Calculated properties

* Hf$_2$TiSe$_6$ (hafnium titanium selenide), vanadium substitutional on titanium in a sheet, 1-in-4 replacement: DFT-r2SCAN WF 5.73 eV
* Zr8NO2 (P-3m1), (10-10) surface, 17.5 Å film: HSE03 WF 3.15 eV
* intermetallic RuPt$_3$, (110) thin film, t$_{film}$ ≈ 10 Å, surface ∥ parent {100}_cubic: DFT-HSE06 WF 5.50 eV
* intermetallic Pt$_2$Ag$_3$ (R-3m), (10-11) surface, 4.8 Å thick: DFT-PBEsol WF 5.09 eV
* intermetallic Hf$_3$RhPd$_2$Al$_3$ (P-62m), (10-10) surface, 12.4 Å thick: r2SCAN+D3(BJ)-ATM WF 3.96 eV
* HfZrS2Se2, P substituting for Se (site 1 of 4) in a sheet, 1 in 12: DFT-PBEsol (remark: doubtful) WF 5.98 eV
* C1 Fe1 La1 N1 (P4/nmm), (100) surface, 9.0 Å thick: DFT-r2SCAN WF 2.96 eV
* intermetallic Lu$_2$Ni$_2$In (P4/mbm), (100) surface, 7.2 Å thick: optB88-vdW WF 3.38 eV
* rhombohedral polonium, (10-10) surface, 8.2 Å thick: N12-SX WF 4.18 eV
* HfTa$_2$TiSe$_8$ (hafnium tantalum titanium selenide), phosphorus substitutional on selenium (P$_{Se}$) (site 1 of 8) in a sheet, 1-in-32 replacement: DFT-PBEsol WF 5.12 eV
* S3 Se1 Ta1 W1, neutral tungsten vacancy (V$_{W}$) in a sheet, 36-atom supercell: r2SCAN+SOC (remark: doubtful) WF 5.70 eV
* Ba$_2$IrO$_6$ (barium iridium oxide) (Fm-3m), (110) surface, 11.4 Å thick: DFT-PBEsol WF 5.34 eV
* LiRaAgAs$_2$ (lithium radium silver arsenide) (I-4m2), (100) surface, 6.9 Å thick: DFT-HSE06 WF 2.80 eV
* intermetallic Sc$_3$CoCu$_2$ (Cmmm), (010) surface, 20.2 Å thick: HSE12s WF 3.66 eV
* intermetallic Zr$_6$RuIn (R-3), (10-10) surface, 4.7 Å thick: GAM WF 3.36 eV
* intermetallic MgZrRhIn (F-43m), (110) surface, 11.6 Å thick: MS-B86bl WF 3.74 eV
* SnAs (tin monoarsenide), (110) thin film, ~12 Å thick, outermost Sn replaced by Si: WC WF 4.82 eV
* intermetallic MgZr$_2$, (10-11) thin film, ~14 Å thick, outermost Mg replaced by Cd: TM WF 4.02 eV
* Ca$_4$AgCuN$_2$ (calcium silver copper nitride) (Amm2), (110) surface, 4.3 Å thick: HISS (remark: doubtful) WF 3.39 eV
* intermetallic RhPd$_4$Ni$_4$, (100) thin film, film thickness ~8 Å, plane indexed on the ordered lattice, Pt replacing the outermost Ni atoms: DFT-PBEsol WF 5.27 eV
* Pd5Ni7, (100) film, about 12 Å thick ({10-12} on the underlying hexagonal axes), with Fe for the outermost Pd: DFT-r2SCAN WF 4.63 eV
* intermetallic AuAl (P4/nmm), (001) surface, 21.0 Å thick: TASK WF 3.77 eV
* HfTaSi (hafnium tantalum silicide), (100) thin film, film thickness ~11 Å, plane indexed on the ordered lattice, Nb replacing the outermost Ta atoms: DFT-r2SCAN WF 4.08 eV
* L12 Pt3Sn (Pm-3m), (311) surface, 4.8 Å film: vdW-DF2 WF 5.22 eV